Simulation summary

The (001) surface of MnFe6 in C2/m (11.3 Å film) was studied in PBE (remark: doubtful), where its average DOS within approximately ±0.2 eV of the Fermi level equals 1.252 states/eV per atom, its spin polarisation in the vicinity of the Fermi level equals -7.70 % and its maximum site-projected spin moment equals 2.679 μ_B.
The (0001) surface of hcp Fe in P63/mmc (3.8 Å film) was studied in PBEsol (remark: doubtful), where its average DOS within approximately ±0.2 eV of the Fermi level equals 1.820 states/eV per atom.
Within PBEsol, a (110)-oriented SrCd surface in Pm-3m, #221 (14.0 Å thin film) is found to have an average DOS within approximately ±0.2 eV of the Fermi level of 0.746 states/eV per atom.
Within optB88-vdW, a 2D slab of HfTaSe4 in P2/m, #10 (1-layer slab) is found to have an average DOS within approximately ±0.2 eV of the Fermi level of 0.388 states/eV per atom.
A (010) film of HfZrSi2 (about 11 Å thick (on the ordered crystal's own axes), with Ta for the outermost Zr) was studied in r²SCAN, where its average DOS within approximately ±0.2 eV of the Fermi level equals 0.601 states/eV per atom.
Within PBE, a (010)-oriented ordered Ta0.5Nb0.5Al3 surface in C2/m, #12 (5.8 Å thin film) is found to have an average DOS within approximately ±0.2 eV of the Fermi level of 0.697 states/eV per atom.
a (111)-oriented VZn3 surface in Pm-3m, #221 (8.7 Å thin film) was studied in LDA (VWN), where its average DOS within approximately ±0.2 eV of the Fermi level equals 1.047 states/eV per atom.
a (100)-oriented LaFePtSi2 surface in I-4m2, #119 (4.1 Å thin film) was studied in PBE (remark: doubtful), where its average DOS within approximately ±0.2 eV of the Fermi level equals 0.794 states/eV per atom.
A (001) film of AuGa (about 9 Å thick, with Zn for the outermost Ga) was studied in r²SCAN (remark: doubtful), where its average DOS within approximately ±0.2 eV of the Fermi level equals 0.283 states/eV per atom.
The (100) surface of FeNiB2 in Pmn21 (6.1 Å film) was studied in LDA (remark: doubtful), where its average DOS within approximately ±0.2 eV of the Fermi level equals 0.572 states/eV per atom.
Y2AlSi2 in Immm, #71 was studied in LDA, where its average DOS within approximately ±0.2 eV of the Fermi level equals 0.474 states/eV per atom.
AgTaS3 in Cmcm, #63 was studied in rev-vdW-DF2 (remark: doubtful), where its average DOS within approximately ±0.2 eV of the Fermi level equals 0.031 states/eV per atom.
Within PBEsol, PtNiGeSi in P21/m is found to have an average DOS within approximately ±0.2 eV of the Fermi level of 0.368 states/eV per atom.
Within PBEsol, a (11-20)-oriented MgAl7 surface in R-3m, #166 (5.8 Å thin film) (remark: doubtful) is found to have an average DOS within approximately ±0.2 eV of the Fermi level of 0.472 states/eV per atom.
Within LDA, a (100)-oriented Zr4PtZn surface in C2/m, #12 (21.7 Å thin film) is found to have an average DOS within approximately ±0.2 eV of the Fermi level of 1.038 states/eV per atom.
A sheet of 2H-TaS2 in P63/mmc (4 layers) was studied in LDA, where its average DOS within approximately ±0.2 eV of the Fermi level equals 0.754 states/eV per atom.
Within LDA, a (11-20)-oriented Si3C surface in R3m, #160 (6.6 Å thin film) is found to have an average DOS within approximately ±0.2 eV of the Fermi level of 0.336 states/eV per atom.
Within LDA, a (001)-oriented Ni3Sn4 surface in C2/m, #12 (15.0 Å thin film) is found to have an average DOS within approximately ±0.2 eV of the Fermi level of 0.588 states/eV per atom.
Within PBEsol, a (110)-oriented Ru2FePb surface in Fm-3m, #225 (11.0 Å thin film) is found to have an average DOS within approximately ±0.2 eV of the Fermi level of 1.009 states/eV per atom, a spin polarisation in the vicinity of the Fermi level of 28.23 % and a maximum site-projected spin moment of 3.202 μ_B.
AgInS2 in P3m1, #156 was studied in PBEsol, where its average DOS within approximately ±0.2 eV of the Fermi level equals 0.177 states/eV per atom.
Within r²SCAN, AuCuSnBi in P3m1, #156 is found to have an average DOS within approximately ±0.2 eV of the Fermi level of 0.425 states/eV per atom and a Fermi velocity averaged over the Fermi surface of 8.452 10⁵ m/s.
hexagonal NbB2 was studied in r²SCAN, where its average DOS within approximately ±0.2 eV of the Fermi level equals 0.331 states/eV per atom and its Fermi velocity averaged over the Fermi surface equals 8.520 10⁵ m/s.
fluorite-type LaH2 was studied in revPBE+D3(BJ), where its average DOS within approximately ±0.2 eV of the Fermi level equals 0.286 states/eV per atom and its Fermi velocity averaged over the Fermi surface equals 5.578 10⁵ m/s.
a (001)-oriented FeB-type YNi surface in Pnma, #62 (11.0 Å thin film) was studied in PBE, where its average DOS within approximately ±0.2 eV of the Fermi level equals 0.665 states/eV per atom.